DFT results

orthorhombic Ga<sub>3</sub>AlP<sub>2</sub>Sb<sub>2</sub> (Cmm2) by rVV10+SOC => incompressibility 56 GPa
cubic TiCuRhGa (F-43m) by PET-OMAD-S (machine-learned potential) => incompressibility 168 GPa
orthorhombic Ta<sub>3</sub>Pt<sub>4</sub>Cu (Pmmm) by PET-MAD-S 1.6 (machine-learned potential) => incompressibility 225 GPa
hexagonal GdIr<sub>3</sub>Pt<sub>2</sub> (P6/mmm) by r²SCAN => incompressibility 238 GPa
orthorhombic Fe<sub>2</sub>Co<sub>2</sub>NiPt<sub>3</sub> (Fmmm) by r²SCAN => incompressibility 214 GPa
rhombohedral KNaLiP (R3m) by GGA-PBEsol => incompressibility 18 GPa
CoPdCu2N (P4/mmm) by GGA-PBEsol => incompressibility 206 GPa
CaAgSCl (R-3m) by PET-OMat-S+D3(BJ) (machine-learned potential) => incompressibility 33 GPa
TiVW (P4/nmm) by GGA-PBEsol => incompressibility 181 GPa
InGa5P3Bi3 (P3m1) by MACE-MPA-0 (machine-learned potential) => incompressibility 42 GPa
rhombohedral Bi<sub>3</sub>SbSe<sub>3</sub>Te<sub>3</sub> (R3m) by PET-MAD-S 1.6+D3(BJ) (machine-learned potential) => incompressibility 33 GPa
tetragonal CuAl<sub>3</sub>P<sub>2</sub>Se<sub>2</sub> (P-4m2) by PET-OMAD-S (machine-learned potential) => incompressibility 77 GPa
monoclinic ordered Sn<sub>0.4</sub>Si<sub>0.2</sub>Ge<sub>0.4</sub> (Cm) by r²SCAN => incompressibility 59 GPa
tetragonal HfVO<sub>4</sub> (I4<sub>1</sub>md) by GGA-PBEsol => incompressibility 224 GPa
orthorhombic LaZnGa (Ima2) by MACE-MPA-0 (machine-learned potential) => incompressibility 52 GPa
hexagonal AlB<sub>2</sub> (P6/mmm) by r²SCAN => incompressibility 194 GPa [observed: bulk modulus 170 GPa]
hexagonal SrMgNI (P-6m2) by PET-OMat-S (machine-learned potential) => incompressibility 49 GPa
LaCoZnGa2 (I-4m2) by HSE => incompressibility 80 GPa
monoclinic In<sub>3</sub>Cr<sub>2</sub>NiO<sub>6</sub> (C2/m) by GGA-PBEsol (remark: not the ground state) => incompressibility 148 GPa
Ba2FeSbO6 (Fm-3m) by PET-OMat-S (machine-learned potential) (remark: not the ground state) => incompressibility 135 GPa
Te4Sb3AsBr4 (Cm) by rVV10 => incompressibility 24 GPa
tetragonal ScZr<sub>4</sub> (I4/m) by GGA-PBEsol => incompressibility 87 GPa
tetragonal Sc<sub>3</sub>ZnGa<sub>2</sub> (P4/mmm) by PET-OMat-S (machine-learned potential) => incompressibility 75 GPa
monoclinic Se<sub>2</sub>F (C2/m) by PET-MAD-S 1.6+D3(BJ) (machine-learned potential) => incompressibility 29 GPa
Ba2AuBi (Fm-3m) by r²SCAN => incompressibility 33 GPa
monoclinic Cd<sub>2</sub>SiGeP<sub>2</sub>Bi<sub>2</sub> (C2) by LDA => incompressibility 57 GPa
trigonal Ga<sub>6</sub>Se<sub>5</sub>S (P3m1) by LDA => incompressibility 35 GPa
tetragonal MoPt (P4/mmm) by GGA-PBEsol => incompressibility 304 GPa
monoclinic Fr<sub>2</sub>Ga<sub>2</sub>P<sub>2</sub>O (C2/m) by PET-MAD-S 1.6 (machine-learned potential) => incompressibility 30 GPa
cubic CuCoZnGa (F-43m) by GGA-PBEsol => incompressibility 162 GPa
monoclinic GaAlSSe<sub>2</sub> (Cc) by GGA-PBEsol => incompressibility 32 GPa
tetragonal BaCaSb (P4/nmm) by GGA-PBEsol => incompressibility 30 GPa